When a near-interface N dangling bond back-bonded to three Ga atoms in Al₂SiO₅/GaN(0001) (1.1 Å into the GaN from interface 2, the N face, (000-1), of GaN against Al2SiO5, total charge +1, reaction: among the atoms of N-H + H on an anion, a step that breaks N-H and O-H and forms N-H and O-H) is calculated with r²SCAN (remark: one path at one site in one model; a more direct path may be much lower; the reactants have a lower arrangement; not checked against measurements), the activation barrier in the forward direction is 1.74 eV.
When the second transition state of H₃PO₄-aided water attack on the SiCN model cluster SiF₃-NHSi(CH₃)₃ in aqueous solution (Si–N cleavage pathway) (3 further explicit waters, etchant at 1 mol/L, associative path; at this point: H transfer) is calculated with B3LYP-D4/C-PCM, the Si(central)–N(leaving) bond length is 1.765 Å and the imag. freq. (abs. value) is 686 cm^-1.